At the r2SCAN+rVV10 level, K2TlSbTe4 [I-42m] shows an energy of formation of -0.6 eV per atom. According to r2SCAN, La4Tc3O12 [R-3] has a net moment of 0.0 μB per atom. According to r2SCAN, CdMnSe$_2$ [No. 156] has a net moment of 0.0 μB per atom. According to HSE06, CsAuICl$_2$ [No. 139] has a computed band gap of 1.9 eV. According to r2SCAN, GdPtSi [No. 187] has a net moment of 2.4 μB per atom. At the PBE level, scheelite-type RbReO$_4$ shows a volume of 20 Å³ per atom. According to HSE06, CsHgI$_2$Br [No. 55] has a computed least direct gap of 1.71 eV. At the r2SCAN level, CaMn$_2$SnBi [No. 156] shows a computed band gap of 0.0 eV.